* K2TeOF4 [Cmcm], at 4.5 GPa: PBE+D3 m_e* 2.02 m0
* CsRbSCl6 [P42/mmc]: PBEsol m_e* 0.59 m0
* LiGeTaO5 [C2/c], +1.2% uniaxial strain along [010]: PBEsol m_e* 1.04 m0
* ZrGeO4 [Pmn21]: PBEsol m_e* 0.39 m0
* Sr3VMnO8 [R3m, no. 160]: TPSS m_e* 1.87 m0
* WMoS4 [R3m, no. 160]: r2SCAN (remark: doubtful) m_e* 0.58 m0
* Hf2TiVO8 [Cm]: PBE+U (remark: doubtful) m_e* 3.76 m0
* Li4SrN2 [I41/amd], -1.5% biaxial strain in the (001) plane: PBEsol m_e* 0.27 m0
* MgZnO2 [R-3m], +2.4% uniaxial strain along [0001]: LDA m_e* 0.25 m0
* beta-magnesium orthosilicate, -0.5% uniaxial strain parallel to [001]: PBEsol m_e* 0.39 m0
* lead(II) sulfide (PbS), 2D sheet: PBE m_e* 0.16 m0
* SnSi4Ge5 [I-4, no. 82], -1% uniaxial strain parallel to [100]: r2SCAN m_e* 0.26 m0
* gallium(II) sulfide (GaS), 2D sheet, biaxial in-plane strain ε = +4.5%: PBE m_e* 0.19 m0
* LiC [Immm, no. 71], (100) biaxial strain, ε = -2.25%: PBEsol m_e* 0.56 m0
* Mg2Zn2S3Se [Amm2, no. 38], (100) biaxial strain, ε = -1%: optB88-vdW m_e* 0.19 m0
* PZT 50/50 (Pb2ZrTiO6) [P4mm, no. 99], +1.5% uniaxial strain parallel to [100]: PBEsol (remark: doubtful) m_e* 0.84 m0